amorphous InGaZnO4 of low density (4.75 g/cm³), interstitial H (charge 0; as H on metal; nearest metals Zn at 1.6 Å, In at 2.1 Å, Zn at 3.2 Å, In at 3.5 Å and Ga at 3.6 Å) by DFT (r2SCAN) (remark: not checked against measurements; a learned potential made the glass; the structure isn't a minimum in HSE06; this form is never the stable one in HSE06) → root-mean-square width of the entire electron spin resonance spectrum arising from indium, gallium and hydrogen hyperfine interactions 27.5 mT, rms width of the whole ESR spectrum from In, Ga and H hyperfine coupling with the dominant nucleus omitted 11.3 mT, fractional spin participation ratio in a supercell of approximately 170 atoms 0.046